First-principles data

Nb in place of Ta at the 180° domain wall on (11-20) in R3c LiTaO3, the Y wall, charge 0, defect at (0.5, 0.5, 0.5) of the non-polar parent's rhombohedral cell, one defect per 81 Å² of wall by r²SCAN+rVV10 (remark: not checked against measurements) => binding energy of the defect to the domain wall, positive for attraction -0.006 eV, energy difference between the two domains (absolute value) 0.000 eV
amorphous In-Ga-O with In:Ga = 3:1, In atom (neighbours O at 2.04, 2.09, 2.13, 2.19 and 2.37 Å; nearest metal In at 3.24 Å; 2.88 Å from the defect) at interstitial H (charge +1; as a hydroxyl; nearest metals In at 2.5 Å, In at 2.7 Å, In at 2.7 Å, In at 2.9 Å and In at 3.2 Å) by LAK ΔSCF on r²SCAN geometries (remark: not checked against measurements; a learned potential made the glass; without the cell's charged background, about 0.2 eV higher per unit of positive charge) => In 3d BE shift vs. mean In BE of the defect-free film 0.30 eV
ZrO2 (polar orthorhombic, Pca2_1) co-doped with Gd on 3.12% and Ga on 3.12% of cation sites, with charge-compensating vacancies on 1.56% of the O sublattice, stress-free, one quasi-random Zr30GdGaO63 cell, single domain, axis 1 the long one and 3 along the polarization as counted from fluorite by r²SCAN+rVV10 (remark: not checked against measurements) => piezoelectric strain constant d33 -2.1 pm/V, piezoelectric strain constant d31 -0.6 pm/V, piezoelectric strain constant d32 -3.5 pm/V, piezoelectric strain constant d15 -0.9 pm/V, piezoelectric strain constant d24 12.3 pm/V, effective d33,f of a film clamped by its substrate, along c -3.53 pm/V
gaseous SeEtF, name: ethylfluoroselenium by PBE0-D3(BJ)//ωB97X-D3(BJ) (remark: not checked against measurements) => vertical ionization potential 8.84 eV, adiabatic ionisation energy 8.72 eV, EA_adiab 0.90 eV, anion VDE 2.45 eV
α-cristobalite SiO2(101) terminated by 4.9 non-geminal single silanol groups per nm², reaction O-H* + Si(nPr)Cl3 → O-Si(nPr)Cl2* + HCl (first ligand exchange), 1.63 nm² cell by RPBE//r²SCAN+rVV10 (remark: r2SCAN+rVV10 missed its lab check on barriers; a higher saddle may lie on the way) => Ea from the adsorbed state 1.06 eV, ETS relative to separated reactants 1.32 eV, backward barrier from the adsorbed products 1.37 eV, overall energy barrier including desorption (largest rise from any state to a later one) 1.32 eV
the gas-phase reaction As(iPr)3 → AsH(iPr)2 + propene by CCSD(T)//PBE0-D3(BJ) (remark: not checked against measurements) => ΔrH(298 K) 89.0 kJ/mol
Al2O3, knocked-on aluminum atom, corundum structure, bonded to 6 O, 190-atom cell at 0 K, kicked along [1 -0.81 -0.19 -0.49], 39° from pointing at a bonded neighbour, on a line that passes 0.7 Å from the Al atom 3.1 Å ahead, one trajectory after a recoil of 56.3 eV by r²SCAN (remark: not checked against measurements) => stored energy E_stored of the displacement damage after structural relaxation 7.36 eV
underdense amorphous InGaZnO4 of density 4.75 g/cm³, Ga atom (neighbours O at 1.82, 1.83, 1.85 and 1.88 Å; nearest metal Ga at 2.85 Å; 4.77 Å from the defect) at an O vacancy holding one H (charge 0; as H on metal; the missing O was bonded to 2 In and 1 Ga; nearest metals Ga at 1.7 Å, In at 2.7 Å, Zn at 3.3 Å, Ga at 3.3 Å and In at 3.4 Å) by LAK on r²SCAN geometries (remark: not checked against measurements; a learned potential made the glass; the isotropic part lacks core polarization) => Ga-69 isotropic HFCC 43.0 MHz, ⁶⁹Ga hyperfine tensor eigenvalue closest to zero 40.8 MHz, principal value of A(⁶⁹Ga) with the second-largest magnitude 41.2 MHz, principal ⁶⁹Ga hyperfine coupling constant of largest magnitude 47.1 MHz
TiN (Fm-3m, no. 225), unsupported (100) film with a thickness of 0.64 nm, made, 3 atomic layers, with 5.6 Cl atoms/nm² adsorbed in an ordered layer on the top face, 300 K, current along [011] by RPBE on rescaled r²SCAN geometries (remark: not checked against measurements) => ballistic conductance per unit width at E − EF = -0.2 eV 7.03 G₀/nm, ballistic conductance per unit width at E − EF = -0.1 eV 7.09 G₀/nm, ballistic conductance per unit width at E − EF = +0.1 eV 7.58 G₀/nm, ballistic conductance per unit width at E − EF = +0.2 eV 8.86 G₀/nm
amorphous Al2O3/Si3N4 bilayer with both layers amorphous, interface 2 by TASK (remark: one small model of the interface; the same calculation in HSE06 missed its lab check) => VB offset (positive when the VBM of a-Si3N4 lies above that of a-Al2O3) 2.10 eV, CB offset for electrons in a-Si3N4 at the a-Al2O3 barrier, EC(a-Al2O3) − EC(a-Si3N4) -0.49 eV
amorphous In-Ga-Zn-O (In:Ga:Zn = 1:3:2), Zn atom (bonded to 4 O at 1.89 to 2.06 Å), defect-free, quenched sample 2 by HSE06 on r²SCAN geometries (remark: such values missed their lab check; a learned potential made the glass) => C_Q (e²qQ/h) of ⁶⁷Zn -20.6 MHz
TaSi2 (P6222), Sc on Ta's site at the stacking fault on (0001), with a shift of 1/6[2-1-10] by r²SCAN => Bader charge of Sc at the site nearest the fault plane 1.39 e, nearest-neighbour distance of Sc at the site closest to the fault plane 2.653 Å, net atomic charge of Sc from Bader analysis, far from the fault 1.37 e, Sc nearest-neighbour distance far from the fault plane 2.619 Å, defect relaxation volume away from the fault, in the bulk-like region 4.0 Å^3
pair of neutral B and P atoms in vacuum, lowest electronic state found, positive if the P end is positive by scalar-relativistic r²SCAN => dipole moment at a separation of 0.7 Å 0.82 D, dipole moment at a separation of 0.8 Å 0.87 D, dipole moment at a separation of 0.9 Å 0.49 D, dipole moment at a separation of 1 Å -0.13 D, dipole moment at a separation of 1.1 Å -0.67 D, dipole moment at a separation of 1.2 Å -0.99 D
bare Mo(110), Mo atom (in C12H11Mo; bonded to H and 9 C, and to 3 Mo of the surface) of reacted Mo(C6H6)2 (split into C12H11Mo (on Mo) and H (on Mo)), coverage 0.89 per nm² by r²SCAN+rVV10 (remark: other products may be lower) => molybdenum–hydrogen bond length 1.82 Å, smallest bond length d(Mo–C) 2.20 Å, distance from Mo to its farthest bonded C neighbor 2.47 Å, shortest bond length Mo-Mo (to the surface) 2.81 Å, longest bond length Mo-Mo (to the surface) 3.07 Å, vertical offset Δz from the highest non-H atom of the pre-adsorption surface 2.5 Å
Ga3≡N• dangling bond near the SiO2/polar GaN interfaces, 0.9 Å into the GaN from interface 2, the N face, (000-1), of GaN against SiO2, total charge 0, reaction: N• + H2 → N-H + H by HISS + transition-state theory with a kT/h prefactor (remark: one path at one site in one model; a higher saddle may be missing; not checked against measurements) => lg(kf/s⁻¹), ZPE-corrected, at 125 °C -1.1, lg(kf/s⁻¹), ZPE-corrected, at 400 °C 4.8, log10 k_−1 (k_−1 in s⁻¹, reverse step, ZPE-corrected) at 125 °C -7.0, log10 k_−1 (k_−1 in s⁻¹, reverse step, ZPE-corrected) at 400 °C 1.4
step from cyclo[CCH(O)CHCHCHCH2]* and O* (initial state) to cyclo[CCH(O)CHCHCHCH]* and OH* (final state) on the Rh(211) facet by RPBE//rev-vdW-DF2 (remark: not checked against measurements) => reaction energy relative to isolated adsorbed species, without coadsorbate interactions -0.38 eV
anatase polymorph of TiO2 with 1 Nd and 1 Ta incorporated substitutionally at Ti sites for every 8 formula units, lowest arrangement found, stress-free, space group P1 by GGA-PBEsol (remark: not checked against measurements) => lowest non-acoustic phonon frequency at the gamma point (24-atom cell, LO-TO splitting omitted) 43 cm⁻¹, frequency of the hardest optical Γ mode in the 24-atom cell with no LO-TO correction 914 cm⁻¹
SnS-structured monolayer GeSe, at +4% biaxial strain, in a form with the cell's two metals shifted opposite ways, on the polar form's lattice by r²SCAN+rVV10 (remark: not checked against measurements) => energy relative to the polar phase 207.97 meV per 4-atom cell
SiH3Br adsorbed on Si-terminated tetragonal MoSi2(112) by detailed balance with unit sticking on r²SCAN+rVV10//rev-vdW-DF2 (remark: the same calculation in rev-vdW-DF2 missed its lab check on binding energies) => log10(k_des/s⁻¹) at 200 °C 11.5, log10(k_des/s⁻¹) at 300 °C 12.0, log10(k_des/s⁻¹) at 400 °C 12.4
porous organosilicate glass (SiCOH) with two methyl groups to three Si (modelled as Si27C18O45H54), reaction Si-O + HBr → Si-Br + H-O of one molecule with one Si-O bond, at one 1.61 Å bond picked as typical, with the attacked Si bonded to 4 O, and the leaving O to 2 Si at an angle of 143° to the bond, at the transition state by r²SCAN+rVV10 (remark: the glass is a bond-switching model; the highest of 2 saddles) => imaginary frequency ωi of the unstable mode in an otherwise rigid glass 337 cm⁻¹, Si–O distance (attacked atom to leaving atom) 1.79 Å, r(Si_attacked–Br_molecule) 2.63 Å, interatomic distance between the reacting molecule's Br and the migrating H 3.37 Å, leaving O–transferred H separation 0.97 Å
amorphous In-Ga-Zn-O (In:Ga:Zn = 1:1:2), Ga atom (bonded to 4 O; 3.53 Å from the defect) at an O vacancy holding one H (charge +1; as H on metal; the missing O was bonded to 1 In, 1 Ga and 2 Zn; nearest metals In at 2.0 Å, Zn at 2.3 Å, Zn at 2.4 Å, Ga at 2.7 Å and Zn at 3.5 Å) by r²SCAN (remark: such values missed their lab check; a learned potential made the glass; includes a lasting rearrangement of the glass) => C_Q (e²qQ/h) of ⁷¹Ga 26.2 MHz, asymmetry parameter of the nuclear quadrupole interaction 0.29
amorphous In-Zn oxide (In:Zn = 5:1), In atom (neighbours O at 2.07, 2.10, 2.11, 2.23 and 2.36 Å; nearest metal In at 3.10 Å; 1.95 Å from the defect) at an O vacancy (charge +2; the missing O was bonded to 2 In and 1 Zn; nearest metals In at 1.9 Å, Zn at 2.0 Å, In at 2.2 Å, In at 3.0 Å and In at 3.2 Å) by HSE06 on r²SCAN geometries (remark: such values missed their lab check, which had only other elements; a learned potential made the glass; the structure isn't a minimum in HSE06; the sign means little, as η is near 1) => indium-115 quadrupolar coupling C_Q 296 MHz, asymmetry parameter of the nuclear quadrupole interaction 0.98
NbI5* + SiI3* → NbI4* + SiI4* on NbSi2(10-12) (Si termination) by harmonic transition-state theory on rev-vdW-DF2 (remark: this method missed its lab check on barriers; close to its periodic image, so may depend on the cell's size; further bonds break past the saddle) => log10 of the forward rate coefficient in s⁻¹ per surface site at 200 °C, for unit coverages of the reactants 6.2, log10 of the forward rate coefficient in s⁻¹ per surface site at 300 °C, for unit coverages of the reactants 7.4, log10 of the forward rate coefficient in s⁻¹ per surface site at 400 °C, for unit coverages of the reactants 8.2
non-crystalline Ga2O3, O atom (bonded to 3 Ga; 3.01 Å from the defect) at interstitial H (charge -1; as a hydroxyl; nearest metals Ga at 2.6 Å, Ga at 2.6 Å, Ga at 2.8 Å, Ga at 2.8 Å and Ga at 2.9 Å) by r²SCAN (remark: not checked against measurements; a learned potential made the glass; metals trap two of the electrons, and in HSE06 such forms are almost never as stable as charge +1; without the cell's charged background, about 0.2 eV higher per unit of positive charge; with the core hole its sign may differ) => O 1s XPS binding energy shift (initial-state approximation) referenced to the mean of all O sites in the defect-free film 0.69 eV, initial-state ΔBE(O 1s) vs. the same atom without the defect -0.03 eV